Simulation summary

U4ZrC3 in R-3m / PBEsol, quasi-harmonic to first order / average linear thermal expansion coefficient at 300 K (PBEsol): 5.4 10⁻⁶/K / linear thermal expansivity α averaged from 300 K to 1000 K using the PBEsol functional: 6.2 10⁻⁶/K / mode-averaged Grüneisen parameter at 300 K calculated with the PBEsol functional: 1.54 / (∂P/∂T)_V at 300 K from PBEsol: 3.84 MPa/K
Th2Au2InAl in P-4m2 / PBEsol, quasi-harmonic to first order / average linear thermal expansion coefficient at 300 K (PBEsol): 8.4 10⁻⁶/K / linear thermal expansivity α averaged from 300 K to 1000 K using the PBEsol functional: 8.6 10⁻⁶/K / mode-averaged Grüneisen parameter at 300 K calculated with the PBEsol functional: 1.63
Ba2NaIO6 in Fm-3m / PBEsol, quasi-harmonic to first order / average linear thermal expansion coefficient at 300 K (PBEsol): 21.2 10⁻⁶/K / mode-averaged Grüneisen parameter at 300 K calculated with the PBEsol functional: 2.26 / (∂P/∂T)_V at 300 K from PBEsol: 5.24 MPa/K
SnMgP2 in I-42d / PBEsol, quasi-harmonic to first order / average linear thermal expansion coefficient at 300 K (PBEsol): 4.0 10⁻⁶/K / linear thermal expansivity α averaged from 300 K to 1000 K using the PBEsol functional: 4.9 10⁻⁶/K / mode-averaged Grüneisen parameter at 300 K calculated with the PBEsol functional: 0.49 / (∂P/∂T)_V at 300 K from PBEsol: 0.72 MPa/K
Ag3F2 in C2/m / PBEsol, quasi-harmonic to first order / average linear thermal expansion coefficient at 300 K (PBEsol): 16.0 10⁻⁶/K / linear thermal expansivity α averaged from 300 K to 1000 K using the PBEsol functional: 16.9 10⁻⁶/K / mode-averaged Grüneisen parameter at 300 K calculated with the PBEsol functional: 1.33
AlCuPN3 in C222_1 / PBEsol, quasi-harmonic to first order / average linear thermal expansion coefficient at 300 K (PBEsol): 5.1 10⁻⁶/K / linear thermal expansivity α averaged from 300 K to 1000 K using the PBEsol functional: 6.8 10⁻⁶/K / mode-averaged Grüneisen parameter at 300 K calculated with the PBEsol functional: 1.22 / (∂P/∂T)_V at 300 K from PBEsol: 3.26 MPa/K
SrVTcB6 in Imm2 / PBEsol, quasi-harmonic to first order / average linear thermal expansion coefficient at 300 K (PBEsol): 6.2 10⁻⁶/K / linear thermal expansivity α averaged from 300 K to 1000 K using the PBEsol functional: 8.2 10⁻⁶/K / mode-averaged Grüneisen parameter at 300 K calculated with the PBEsol functional: 1.39
MgPbO3 in R3c / PBEsol, quasi-harmonic to first order / average linear thermal expansion coefficient at 300 K (PBEsol): 9.0 10⁻⁶/K / linear thermal expansivity α averaged from 300 K to 1000 K using the PBEsol functional: 10.8 10⁻⁶/K / mode-averaged Grüneisen parameter at 300 K calculated with the PBEsol functional: 1.21 / (∂P/∂T)_V at 300 K from PBEsol: 3.29 MPa/K
GdScIr4 in F-43m / PBEsol, quasi-harmonic to first order / average linear thermal expansion coefficient at 300 K (PBEsol): 7.7 10⁻⁶/K / linear thermal expansivity α averaged from 300 K to 1000 K using the PBEsol functional: 8.0 10⁻⁶/K / mode-averaged Grüneisen parameter at 300 K calculated with the PBEsol functional: 2.15
FeAl3 (iron trialuminide) in P4_2/mnm / PBEsol, quasi-harmonic to first order / average linear thermal expansion coefficient at 300 K (PBEsol): 7.2 10⁻⁶/K / linear thermal expansivity α averaged from 300 K to 1000 K using the PBEsol functional: 8.2 10⁻⁶/K / mode-averaged Grüneisen parameter at 300 K calculated with the PBEsol functional: 1.05 / (∂P/∂T)_V at 300 K from PBEsol: 2.46 MPa/K; vs experiment: FeAl3 (C2/m): linear thermal expansion coefficient = 15.2 10⁻⁶/K (300 to 900 K)
MoU2B6 in Pbam / PBEsol, quasi-harmonic to first order / average linear thermal expansion coefficient at 300 K (PBEsol): 4.8 10⁻⁶/K / linear thermal expansivity α averaged from 300 K to 1000 K using the PBEsol functional: 6.4 10⁻⁶/K / mode-averaged Grüneisen parameter at 300 K calculated with the PBEsol functional: 1.32 / (∂P/∂T)_V at 300 K from PBEsol: 3.56 MPa/K